Simulation summary

Mn5Ru (space group Cmmm) / r2SCAN meta-GGA / largest on-site spin moment (sphere-integrated): 3.73 Bohr magnetons
In2AlCrTe6 (space group C2/c) / r²SCAN+rVV10 / largest on-site spin moment (sphere-integrated): 3.21 Bohr magnetons
TlCdFeCl5 (space group C2/c) / r²SCAN+U+rVV10 / largest on-site spin moment (sphere-integrated): 3.51 Bohr magnetons
Nb6WFe (space group I4/mmm) / r2SCAN meta-GGA / largest on-site spin moment (sphere-integrated): 2.27 Bohr magnetons
FrCr5S8 (space group C2/m) / r2SCAN meta-GGA / largest on-site spin moment (sphere-integrated): 2.76 Bohr magnetons
Ti4PtZn3 (space group Pmma) / r2SCAN meta-GGA / largest on-site spin moment (sphere-integrated): 0.74 Bohr magnetons / ΔE (lowest non-altermagnetic order minus lowest altermagnetic order): -32 meV per magnetic atom
BaLa2Zn (space group P4/mmm) / r2SCAN meta-GGA / largest on-site spin moment (sphere-integrated): 0.10 Bohr magnetons
ScTaFeRu (space group P4mm) / r2SCAN meta-GGA / largest on-site spin moment (sphere-integrated): 1.10 Bohr magnetons